r2SCAN+D3(BJ) run on GeSe2 [R-3m], on the lattice of HfSe2 finished: average DOS within approximately ±0.2 eV of the Fermi level = 0.249 states/eV per atom, average vF = 2.360 10⁵ m/s
PET-MAD-S 1.6 (machine-learned potential) run on monoclinic ordered Mg0.8Zn0.2Se0.4Te0.6 [Cm] finished: modulus of rigidity (Hill average) = 16.93 GPa, Young's modulus E in the Hill approximation = 44.61 GPa, VRH Poisson's ratio = 0.318, longitudinal wave speed cL in a polycrystal = 4.010 km/s, polycrystalline transverse sound velocity = 2.073 km/s, Debye temperature ΘD from the average sound velocity = 223.2 K
r2SCAN+SOC run on trigonal Pb5ZnSTe5 [P3m1] finished: cell volume per atom = 40.8 Å³ per atom
rVV10 run on tetragonal Ir2RhCo4Ni [P4/mmm] (remark: doubtful; without LO-TO splitting) finished: highest optical phonon frequency at Γ = 247 cm^-1
r2SCAN run on orthorhombic RuPd2Au6 [Immm] (remark: doubtful) finished: ΔEf = 0.09 eV atom⁻¹
PBEsol+DMFT run on orthorhombic ordered Ba0.5Sr0.5NiZnGe2 [C222] finished: long-time d-shell moment in the paramagnet (maximum over sites) = 0.089 μB, largest unscreened (instantaneous) d-shell local moment = 0.974 μB, effective mass enhancement = 1.216
PBEsol run on rhombohedral NiAgCu5 [R3m], biaxial ε∥ = +2%, (0001) plane finished: average DOS within approximately ±0.2 eV of the Fermi level = 0.451 states/eV per atom, E_strained − E_unstrained = 8.500 meV/atom, mean in-plane stress σ∥ (positive = tensile) = 5.333 GPa
SevenNet-l3i5+D3(BJ) (machine-learned potential) run on monoclinic LuInCl2Br4 [C2] finished: wavenumber of the lowest-lying optical phonon at the Brillouin zone centre (negative if imaginary) = 44.81 cm^-1
PET-MAD-S 1.6 (machine-learned potential) run on In3AlGa2P3Sb3 [P31m] finished: incompressibility = 56 GPa
mBEEF run on orthorhombic HfPt6Ag [Cmmm], P4/mmm ordered phase finished: theoretical E_gap = 0.00 eV
WC run on rhombohedral In4SnSe8 [R3m] finished: average DOS within approximately ±0.4 eV of the Fermi level = 0.411 states/eV per atom
B3LYP run on willemite-type zinc orthogermanate, -3% axial strain in the [0001] direction finished: wavenumber of the lowest-lying optical phonon at the Brillouin zone centre (negative if imaginary) = 69.86 cm^-1